tetragonal Sn2Zn2SeTe3 (I4/mmm, #139) was studied in DFT-PBEsol, where its atomic volume equals 25.9 Å^3/atom.

cubic Ba2TlNbO6 (Fm-3m, #225) was studied in hybrid DFT (HSE06), where its calculated Eg (direct) equals 4.077 eV and its relative energy E_rel (reference: I4/m structure) equals 2.71 meV atom⁻¹.